DFT results

cubic Y2O3 (space group Ia-3), Al on Y's site next to Si on Y's site, charge 0, spin 1/2, on the Y site with 6 O at a mean 2.28 Å and the Y site with 6 O at a mean 2.28 Å, about C1 symmetry, nucleus: O with 1 Si at 1.66 Å and 3 Y at 2.47 to 2.79 Å, 2.72 Å from the atom with the most spin by r2SCAN on HSE06 geometries (remark: this charge is never the stable one; in a test radical the isotropic part was over 25% off the all-electron value) => isotropic ¹⁷O hyperfine constant A<sub>iso</sub> -36.4 MHz, uniaxial hyperfine constant b of the oxygen-17 nucleus (A∥ = a + 2b) -2.13 MHz
amorphous In-Zn oxide (In:Zn = 1:2), Zn atom (bonded to 4 O; 3.71 Å from the defect) at interstitial H (charge +1; as a hydroxyl; nearest metals Zn at 2.4 Å, Zn at 2.4 Å, Zn at 2.5 Å, Zn at 2.6 Å and In at 2.8 Å) by LAK on r2SCAN geometries (remark: such values missed their lab check; a learned potential made the glass) => ⁶⁷Zn quadrupolar coupling constant C_Q -17.2 MHz